Simulation summary

At the r2SCAN meta-GGA level, an O atom (bonded to 2 In, 1 Ga and 1 Zn; to 1 In, 1 Ga and 1 Zn without the defect; 3.87 Å from the defect) at an O vacancy holding one H (charge -1; as H on metal; the missing O was bonded to 2 In and 2 Zn; nearest metals Zn at 1.6 Å, Zn at 2.2 Å, In at 2.3 Å, In at 2.6 Å and Zn at 3.1 Å) in glassy InGaZnO4 (remark: not checked against measurements; a learned potential made the glass; it may ionize in a larger cell; metals trap two of the electrons, and in HSE06 such forms are almost never as stable as charge +1; includes a lasting rearrangement of the glass; without the cell's charged background, about 0.2 eV higher per unit of positive charge; with the core hole its sign may differ) shows an initial-state O 1s binding-energy shift (relative to its element's mean in the defect-free film) of 0.34 eV and an initial-state O 1s binding-energy shift (relative to the same atom without the defect) of 0.07 eV.